DFT results

We ran r2SCAN on an In atom (bonded to 5 O at 2.05 to 2.20 Å) in amorphous In-Ga-Zn oxide (In:Ga:Zn = 2:1:1) (defect-free, quenched sample 1) (remark: such values missed their lab check, which had only other elements; a learned potential made the glass) and found that its quadrupole coupling C_Q of ¹¹⁵In is 227 MHz and its field-gradient asymmetry η is 0.31. We ran ωB97M-V//r2SCAN+rVV10 on the reaction C3H9Si* + H2 → C3H10Si + H* at a full inhibitor layer of (dimethylamino)trimethylsilane (bound by SiMe3(NMe2) + H* → SiC3H9* + C2H7N; 0.7 per nm²) on methylated amorphous SiO2 as a model for SiOCH, with 2.8 Si–CH3 nm⁻² and 1.4 OH nm⁻² (1.45 nm² surface unit cell) (remark: r2SCAN+rVV10 missed its lab check on layers' densities and losses; one patch of a glass that a learned potential made; the slab may have a lower form) and found that its activation barrier (from the adsorbed state) is 2.71 eV, its transition-state energy (relative to the separated reactants) is 2.67 eV, its reaction energy (from the separated reactants to the adsorbed products) is 0.89 eV, its reaction energy (from the separated reactants to the separated products) is 1.38 eV and its desorption energy of the gaseous product is 0.50 eV. When the ligand transfer F* + BCl3 → Cl* + BFCl2, which hands Cl to a top Hf atom (originally bonded to 5 F and 3 O) on fluorinated monoclinic HfO2(-111), with 18.3 F per nm² (1.31 nm² cell) is calculated with HSE06-D3(BJ)//r2SCAN+rVV10 (remark: not checked against measurements; a surface atom is also pulled from its site; the product has a lower form; the starting site has a lower form; the surface is metastable, as it has a lower form), the reaction energy (from the separated reactants to the separated products) is 0.16 eV and the desorption energy of the gaseous product is 0.53 eV. When the band of the symmetric Ge-Si stretch of SiH2 bonded to two Ge (one mode per cell) at the reacting site after the step SiH2(g) → SiH2* (at neighbouring atoms of two dimers in one row (bare Ge and bare Ge)) on Si(001)-2×1 surface without adsorbates (2.4 nm² supercell) is calculated with PBEsol (remark: the product may have lower forms), the mean length of the stretching bonds is 2.450 Å.